Simulation summary

PaO$_2$F in P-3m1 | DFT-PBE | calculated density: 8.21 g/cm³ | energy relative to the most stable decomposition products: -26 meV atom⁻¹ | E$_{coh}$: 7.24 eV per atom
chalcopyrite MgSiP2 in I-42d | r2SCAN+rVV10 | calculated density: 2.29 g/cm³ | energy relative to the most stable decomposition products: -79 meV atom⁻¹ | E$_{coh}$: 3.95 eV per atom; vs experimental value: density = 2.3 g/cm³ (chalcopyrite, 298 K, X-ray)
ScOs3B4 in Cmcm | DFT (r2SCAN) | calculated density: 12.82 g/cm³ | energy relative to the most stable decomposition products: 27 meV atom⁻¹ | E$_{coh}$: 7.14 eV per atom | total DOS at the Fermi energy: 0.20 per eV per atom
YAgTe2 in Pnma | r2SCAN+rVV10 | calculated density: 6.19 g/cm³ | energy relative to the most stable decomposition products: 14 meV atom⁻¹ | E$_{coh}$: 4.20 eV per atom; vs experimental value: YAgTe2 (trigonal, CuScS2 type, P3m1): density = 6.6 g/cm³ (X-ray)
BaTe$_2$O$_7$ in I4/mmm, spin polarisation off | r2SCAN+rVV10 | calculated density: 6.70 g/cm³ | E$_{coh}$: 4.00 eV per atom | total DOS at the Fermi energy: 0.526 per eV per atom
LiIrSe2 in #164 | DFT (r2SCAN) | calculated density: 8.18 g/cm³ | energy relative to the most stable decomposition products: 8 meV atom⁻¹ | E$_{coh}$: 4.20 eV per atom
Pt$_7$Au$_2$Cd$_3$ in P2/m | DFT-PBE | calculated density: 17.21 g/cm³ | energy relative to the most stable decomposition products: 33 meV atom⁻¹ | E$_{coh}$: 4.07 eV per atom | total DOS at the Fermi energy: 0.58 per eV per atom
K$_2$Au$_2$ZrTe$_4$ in C2/m | r2SCAN+rVV10 | calculated density: 6.76 g/cm³ | energy relative to the most stable decomposition products: 58 meV atom⁻¹ | E$_{coh}$: 3.63 eV per atom | total DOS at the Fermi energy: 0.11 per eV per atom
RbPbBiF$_6$ in Imm2 | DFT (r2SCAN) | calculated density: 6.50 g/cm³ | E$_{coh}$: 3.91 eV per atom
BaCu$_2$Te$_2$ in Pnma | r2SCAN+rVV10 | calculated density: 6.81 g/cm³ | energy relative to the most stable decomposition products: 16 meV atom⁻¹ | E$_{coh}$: 3.97 eV per atom
NiPtGa in C2/m | DFT (r2SCAN) | calculated density: 13.51 g/cm³ | energy relative to the most stable decomposition products: 11 meV atom⁻¹ | E$_{coh}$: 4.88 eV per atom | total DOS at the Fermi energy: 0.40 per eV per atom
TlLaOF2 in R-3m | vdW-DF-cx | calculated density: 6.95 g/cm³ | energy relative to the most stable decomposition products: 40 meV atom⁻¹
Rb2SF6 in Fm-3m | r2SCAN+rVV10 | calculated density: 3.55 g/cm³ | energy relative to the most stable decomposition products: 64 meV atom⁻¹ | E$_{coh}$: 3.40 eV per atom
TlInO$_2$Br$_2$ in P2/c | r2SCAN+rVV10 | calculated density: 6.42 g/cm³ | energy relative to the most stable decomposition products: 51 meV atom⁻¹ | E$_{coh}$: 3.40 eV per atom
SiB3CP3 in P3m1 | DFT (r2SCAN) | calculated density: 3.00 g/cm³ | energy relative to the most stable decomposition products: 66 meV atom⁻¹ | E$_{coh}$: 5.50 eV per atom
CaNi$_3$Cu$_2$ in P6/mmm | DFT (r2SCAN) | calculated density: 6.90 g/cm³ | energy relative to the most stable decomposition products: 11 meV atom⁻¹ | E$_{coh}$: 4.06 eV per atom | total DOS at the Fermi energy: 0.71 per eV per atom